[DFT (r2SCAN)] SrCu6Sn2 [P4/mmm]: unscreened plasma energy of the conduction electrons = 5.33 eV, minimum unscreened ħω_p over polarizations = 5.02 eV, lowest plasmon energy = 12.61 eV, −Re(ε)/Im(ε) at a wavelength of 633 nm = 0.54, fraction of incident sunlight absorbed by an opaque specimen = 35 %, fraction of daylight transmitted by a 10-nm-thick film = 28 %
[hybrid DFT (HSE06)] Na3In3RhO8 [R-3m, rhombohedral]: calculated energy band gap = 1.7 eV
[r²SCAN + spin-orbit coupling] MgBr6 [P-1, triclinic]: hole-band spin splitting = 0.00 meV, valence-band spin-splitting strength αv = 0.00 eV Å, spin-orbit-induced spin splitting in the conduction band = 0.00 meV, conduction-band spin-splitting constant α = 0.00 eV Å
[DFT (r2SCAN)] Ba2Pd2Ag [C2/c, monoclinic]: closest Pd–Ag contact distance = 2.83 angstrom, closest Ba–Pd contact distance = 3.18 angstrom
[DFT (r2SCAN)] YAgZnIn [F-43m, cubic]: Y 4d contribution to N(EF) in states per eV per Y atom = 0.54, Ag 4d contribution to N(EF) in states per eV per Ag atom = 0.030, Zn 3d contribution to N(EF) in states per eV per Zn atom = 0.007, In 5s contribution to N(EF) in states per eV per In atom = 0.025, In 5p contribution to N(EF) in states per eV per In atom = 0.23
[DFT (r2SCAN)] Hf2Zr3Fe2 [C2/m, monoclinic]: largest sphere-integrated spin magnetisation = 1.31 μ_B
[DFT (r2SCAN)] Ca2Rh5ZnP2 [P4/mbm]: Ca 3d contribution to N(EF) in states per eV per Ca atom = 0.10, Rh 4d contribution to N(EF) in states per eV per Rh atom = 0.29, Zn 3d contribution to N(EF) in states per eV per Zn atom = 0.010, P 3p contribution to N(EF) in states per eV per P atom = 0.14
[DFT (r2SCAN)] HfNbC2 [P4/mmm, tetragonal]: modulus of the niobium nuclear quadrupole coupling e²Qq/h = 24.2 MHz, highest-frequency Nb NQR line = 4.03 MHz
[DFT (r2SCAN)] CaPdF5 [C2/c, monoclinic]: largest sphere-integrated spin magnetisation = 0.52 μ_B, mean spin splitting ⟨ΔEs⟩ of the filled bands (topmost 1 eV) = 0.005 eV, average spin splitting within 1 eV above the conduction band minimum = 0.004 eV, energy difference E_non-AM − EAM between the most stable non-altermagnetic and altermagnetic orders = -0.1 meV per magnetic atom
[DFT (r2SCAN)] Pu6P5Cl [C2/m, monoclinic]: Pu 6d orbital occupancy per atom = 2.2, EF-referenced center of mass of the occupied Pu 6d partial DOS = -3.39 eV, Pu 5f orbital occupancy per atom = 5.3, EF-referenced center of mass of the occupied Pu 5f partial DOS = -1.11 eV, P 3p orbital occupancy per atom = 3.5, EF-referenced center of mass of the occupied P 3p partial DOS = -2.54 eV
[hybrid DFT (HSE06)] C12H12CoN4O4 [C2/c, monoclinic]: calculated minimum direct band gap = 3.73 eV
[DFT (r2SCAN)] SnVSe2 [P6_3/mmc, hexagonal]: mean Bader effective charge QB of Sn = 0.35 e, mean Bader effective charge QB of V = 1.32 e, mean Bader effective charge QB of Se = -0.84 e